Computed values

Task: estimate the SG4 result for a Bi_Nb center in NbRh (space group P4/mmm) (site fraction 1/16).
Answer: DOS within ~0.4 eV of E_F 0.813 states/eV per atom

Task: estimate the DFT (LDA) result for Ru3Al2Si (space group P2/m).
Answer: DOS within ~0.4 eV of E_F 0.560 states/eV per atom

Task: estimate the OFR2 result for BaSrZn2SiSn (space group P3m1).
Answer: DOS within ~0.4 eV of E_F 0.298 states/eV per atom

Q: What does DFT-r2SCAN give for a Mo_Ga center in D03 Fe3Ga (space group Fm-3m) (site fraction 1/8) (remark: doubtful)?
A: The DOS within ~0.4 eV of E_F is 0.692 states/eV per atom, the spin polarisation near the Fermi level is -49.25 %, the net spin magnetic moment per cell is 60.3 Bohr magnetons and the largest single-site spin moment (m_max) is 2.747 Bohr magnetons.

Q: What does SOGGA11 give for Hf2Ge (space group I4/mcm)?
A: The DOS within ~0.4 eV of E_F is 0.431 states/eV per atom.

Task: estimate the v2-sregTM result for a Sn_Al center in Sc9ZrAl2 (space group P4/mmm) (site fraction 1/4).
Answer: DOS within ~0.4 eV of E_F 1.347 states/eV per atom

Task: estimate the HISS result for Pt3Pd4Au (space group C2/m).
Answer: DOS within ~0.4 eV of E_F 0.971 states/eV per atom

Task: estimate the DFT-r2SCAN result for a neutral La vacancy in LaRhPtAl2 (space group P4/nmm) (30-atom cell).
Answer: DOS within ~0.4 eV of E_F 0.496 states/eV per atom

Task: estimate the N12 result for CaLa2Cu4Si4 (space group Immm).
Answer: DOS within ~0.4 eV of E_F 0.448 states/eV per atom

Task: estimate the DFT (LDA) result for YScAl2 (space group P4/mmm).
Answer: DOS within ~0.4 eV of E_F 0.527 states/eV per atom

Task: estimate the DFT-HSE06 result for a neutral v_Pd center (4-fold site) in La2Pd3TiGe4 (space group P-4m2) (30-atom host supercell).
Answer: DOS within ~0.4 eV of E_F 0.376 states/eV per atom

Q: What does DFT-r2SCAN give for a neutral Mg-on-Sr antisite (next to 8 Mg, 5 Sr and 1 Y) in Sr3Mg4Y (space group P4/mmm) (32-atom cell)?
A: The DOS within ~0.4 eV of E_F is 0.866 states/eV per atom.